Calculated properties

compound	symmetry	system	functional	A(¹³C) principal value (smallest in magnitude) [MHz]	intermediate-magnitude principal value of the ¹³C hyperfine tensor [MHz]	largest-magnitude principal value of the ¹³C hyperfine tensor [MHz]	core-polarization correction to the ¹³C Fermi-contact hyperfine coupling [MHz]
4H-CSi	-	Mg substitutional on Si, 4H polytype, charge -1, spin 1/2, on the quasi-cubic site of Si, about Cs symmetry, nucleus: C with 3 Si at 1.82 to 1.83 Å and 1 Mg at 2.08 Å, 3.45 Å from the atom with the most spin, mean of 2 alike	DFT-HSE06	-0.55	-0.74	19.5	-7.59
C	No. 227	substitutional Cu, charge 0, spin 3/2, about Td symmetry, nucleus: C with 4 C at 1.50 to 1.55 Å, 2.56 Å from the atom with the most spin, mean of 12 alike	DFT-HSE06	-1.92	-4.16	-4.91	0.06
α-quartz SiO2	P3221	C on O's site next to Sn on Si's site, charge -1, spin 1/2, about C1 symmetry, nucleus: C with 1 Si at 1.78 Å and 1 Sn at 2.02 Å, part of the defect and with the most spin	DFT-HSE06	-11.2	-13.1	187	-76.0